At the PET-MAD-S 1.6 (machine-learned potential) level, AgAu$_5$Ga$_2$ (I4/mmm) (remark: doubtful: it relaxed to a cell whose proportions differ from the given one's by over 8%) shows an elastic constant C11 of 79.89 GPa, an elastic constant C12 of 81.37 GPa, an elastic constant C13 of 94.46 GPa, an elastic constant C33 of 149.0 GPa and an elastic constant C44 of 12.98 GPa.

According to r2SCAN, YMnIr2Al (I-4m2) (remark: not the ground state; without LO-TO splitting) has a highest zone-center phonon of 314 cm⁻¹.

According to r2SCAN, SnPb3 (P-4m2) has a density of states within about 0.4 eV of the Fermi level of 0.229 states/eV per atom, a highest zone-centre vibration of the computed cell of 138.8 cm⁻¹ and an energy of mixing from Sn and Pb in the Fd-3m structure of 21.57 meV/atom.

At the PBEsol level, NaLiS (F-43m) shows a static dielectric constant of 7.9.

According to r2SCAN, RuPtAl$_2$ (Pmmm) has a density of states within about 0.2 eV of the Fermi level of 0.202 states/eV per atom, a mean Fermi velocity of 8.100 10⁵ m/s, a Drude plasma energy (mean over directions) of 5.286 eV and a resistivity times mean free path, ρλ (mean over directions) of 15.64 10⁻¹⁶ Ω m².

At the r2SCAN level, Pt$_2$Pd$_2$Ag (C2/m) shows a density of states within about 0.4 eV of the Fermi level of 1.339 states/eV per atom and a highest zone-centre vibration of the computed cell of 208.9 cm⁻¹.

At the CHGNet 0.3.0 (machine-learned potential) level, Zn2SeTe (P-4m2) (+1% uniaxial strain along [001]) shows an energy relative to the unstrained cell of 0.240 meV/atom and a uniaxial stress, positive in tension of 0.239 GPa.

At the PBEsol level, In2Al2As3P (Amm2) (remark: without LO-TO splitting) shows a highest zone-center phonon of 386 cm⁻¹.

According to WC, K$_2$FeGeTe$_4$ (I$\bar{4}$2m) (ε_[001] = -0.5%, uniaxial) has a magnetic moment of 0.50 μB per atom.

According to PBEsol, Na$_2$SrSiO$_4$ (I$\bar{4}$2m) has an elastic constant C13 of 56.79 GPa, an elastic constant C33 of 122.0 GPa, an elastic constant C44 of 27.59 GPa, a Poisson's ratio (Hill average) of 0.343, a longitudinal speed of sound in a polycrystal of 5.549 km/s and a transverse speed of sound in a polycrystal of 2.714 km/s.

According to PBEsol, LaGdLu$_2$Co$_4$Si$_4$ (Imm2) has a mean distance from Gd to its 18 nearest neighbours of 3.339 Å.

According to r2SCAN, Nb$_2$Ru (I4/mcm) (with the lattice vectors of Nb$_2$Fe) has a lowest optical phonon at the zone centre (negative if imaginary) of 72.68 cm⁻¹.

At the PBEsol level, MnCuN (P4/nmm) (at a pressure of 12 GPa) shows a density of states within about 0.2 eV of the Fermi level of 0.395 states/eV per atom, a spin polarisation near the Fermi level of 13.06 % and a largest spin moment on one atom of 2.341 μB.

According to PET-MAD-S 1.6 (machine-learned potential), InHBr (Immm) has a volume of 28.4 Å³ per atom.

At the r2SCAN level, CaLuNO (Pmma) shows a lowest optical phonon at the zone centre (negative if imaginary) of 61.77 cm⁻¹, a mean electronic relative permittivity of 4.672 and a long-wavelength refractive index (mean over directions) of 2.161.

At the PBEsol+D3 level, K$_2$AgSbO$_4$ (I$\bar{4}$) (with the lattice vectors of K$_2$NaSbO$_4$) shows a theoretical band gap of 0.63 eV.